Task: estimate the rev-vdW-DF2 result for the reaction CH3C(CH3)OH* → CH3C(CH3)O* + H* on Ir(111).
Answer: transition-state O–H bond length for the bond being broken 1.45 Å, magnitude of the imaginary frequency at the transition state in the rigid-slab approximation 930 1/cm, total net Bader charge of the adsorbed species in the TS geometry -0.19 e and zero-point energy contribution to the forward activation barrier -0.19 eV

Q: What does harmonic transition-state theory on r2SCAN+rVV10//rev-vdW-DF2 give for the surface reaction MoOCl4(ads) + Al(ads) → MoOCl3(ads) + AlCl(ads) on Mo(110) (remark: the same calculation in rev-vdW-DF2 missed its lab check on barriers; the barrier may be too low, as DFT didn't follow the whole path; no saddle was found on the path)?
A: The log10 of the forward rate constant in s⁻¹ at 200 °C, per site at unit coverages is 11.1, the log10 of the forward rate constant in s⁻¹ at 300 °C, per site at unit coverages is 11.5, the log10 of the forward rate constant in s⁻¹ at 400 °C, per site at unit coverages is 11.8 and the lg(k_rev/s⁻¹) at 300 °C, site-normalised, unit coverages is 4.4.

Task: estimate the r²SCAN result for the Ga self-interstitial in indium gallium zinc oxide (P2/m, monoclinic) (ordered cations, spin moment of 1 μB in the +2 charge state and 0 μB in the +1 charge state, with the +2 state in a metastable geometry) (remark: one charge is never the lowest (negative U); the same atoms are lower as another defect; such values missed their lab check).
Answer: Franck–Condon energy E_FC in final charge state +2, from the ground-state geometry of initial charge state +1 0.70 eV, Huang–Rhys factor in charge state +2, starting from the geometry of charge state +1 15, effective vibrational energy ħΩ of the charge +2 state along the +2/+1 configuration coordinate 39 meV, effective vibrational energy ħΩ of the charge +1 state along the +2/+1 configuration coordinate 35 meV and emission FWHM at 0 K for hole capture in charge state +1 0.47 eV

Task: estimate the PBEsol ΔSCF on r2SCAN+rVV10 geometries result for an In atom (bonded to Cl, and to 2 Si of the surface) of intact adsorbed InCl3 on bare Si(100) p(2×2) surface with tilted dimers (coverage = 0.85/nm2) (remark: its lab check passed, but had no case like this; partly dissociated, with a bond stretched by over 18%; its calibration, in a metal, may not carry over; at best metastable, as a reacted form is lower).
Answer: In 3d5/2 core ionization energy (relative to the vacuum level of the surface with no adsorbate, calibrated using one experimental peak) 449.31 eV

Task: estimate the rev-vdW-DF2//r2SCAN+rVV10 result for the reaction O-H* + MoO2Cl2 → O-MoO2Cl* + HCl at a full inhibitor layer of trichloro(propyl)silane (bound by Si(nPr)Cl3 + H* → SiC3H7Cl2* + HCl; 2.7 per nm²) on amorphous Al2O3 with 7.2 OH per 100 Å² of surface (surface cell area 1.11 nm²) (remark: not checked against measurements; one patch of a glass that a learned potential made; the separated products may be too high; the slab has a lower form).
Answer: ΔE_r for non-interacting reactants going to non-interacting products 0.43 eV

Q: What does r²SCAN give for Ag on Ta's site in amorphous Ta75Si25 (mean over sites) (remark: not checked against measurements; a learned potential made the glass)?
A: The energy of substitution with Ag and Ta chemical potentials taken from the bulk elements is 1.33 eV.

Task: estimate the PBEsol on r2SCAN+rVV10 geometries result for a vacuum-separated HfO2 (111) slab containing 5 cation planes and constructed from the non-centrosymmetric orthorhombic structure (space group Pca2_1) (polar axis ∥ c, biaxial strain ε = -3%, 1 × (OH⁻ on the +P face, H⁺ on the −P face) added per 42 Å² surface cell) (remark: not checked against measurements; rough, as the bare film leaves this phase).
Answer: ΔE per surface charge pair added by H2O uptake, vs. the bare slab (negative if favorable) -1.736 eV

Q: What does HSE06+D3(BJ)//r2SCAN+rVV10 give for a 2-atom Ir cluster on α-cristobalite SiO2(101) with 4.9 F per nm² (lowest form found, unreacted with the surface) (remark: the same calculation in r2SCAN+rVV10 missed its lab check; an atom lies within the surface; rests on an intact structure that is metastable against reacting with the surface)?
A: The −E_form per atom of the adsorbed cluster, relative to isolated adatoms (positive = stable) is 1.55 eV and the detachment energy of one atom to an isolated adatom is 3.11 eV.

Q: What does transition-state theory on HSE06-D3(BJ)//r2SCAN+rVV10 give for the reaction [C4H9O3P]H* + MoO2Cl2 → [C4H9O3P]MoO2Cl* + HCl at a full inhibitor layer of butylphosphonic acid (bound by BuPO3H2 + OH* → PC4H10O3* + H2O; 4.7 per nm²) on amorphous Ta2O5 with 4.7 OH per nm² (1.27 nm² cell, gas at 10 Pa) (remark: not checked against measurements; one patch of a glass that a learned potential made; the slab has a lower form; with estimated vibrations)?
A: The Arrhenius activation energy at 400 °C, relative to the adsorbed state is 1.15 eV, the log10 of the forward rate constant from the adsorbed state (s⁻¹) at 400 °C is 4.0, the log10 of the back-reaction rate constant in s⁻¹ at 400 °C is 12.3 and the lg of the reactive collision probability at the surface at 400 °C is -9.2.

Q: What does r2SCAN+rVV10 on rev-vdW-DF2 geometries give for an ordered monolayer of the carboxylic acid C11H5F17O2 (R-COOH → RCOO* + ½ H2, R = 1H,1H,2H,2H-perfluorodecyl) on unmodified tungsten (110) (remark: not checked against measurements; a small difference, which magnifies errors; at one density or more, a carboxylate has bent over, and binds through its carbon too)?
A: The reaction energy per additional molecule as coverage goes from 2.83 to 3.54 nm⁻² (negative if favourable) is -3.2 eV.

Task: estimate the ωB97M-V//r2SCAN+rVV10 result for the reaction O-H* + Hf(NMe2)4 → O-Hf(NMe2)3* + HNMe2 (first ligand exchange) on GaAs(110) surface terminated by one OH per top-layer Ga and one H per top-layer As (1.35 nm² supercell) (remark: not checked against measurements).
Answer: precursor-state adsorption energy before reaction (negative = bound) -1.23 eV, energy change on going from the separated reactants to the separated products -1.42 eV, reaction energy excluding product desorption (separated reactants to adsorbed products) -2.14 eV and energy needed to release the adsorbed product into the gas phase 0.72 eV

Q: What does r²SCAN give for S_Si at the (103)[010] symmetric tilt grain boundary in C11b MoSi2 (A = 0.99 nm² per solute) (remark: not checked against measurements)?
A: The Rice-Wang embrittlement energy per solute atom, signed negative for embrittlers and positive for cohesion enhancers, solute not redistributed after cleavage is -1.84 eV, the change in work of separation per unit area (solute left in its as-cleaved position) is -0.30 J m⁻² and the solute segregation energy to the free surface of MoSi2, substitutional bulk reference, no migration to another surface site after cleavage (negative favours segregation) is -2.26 eV.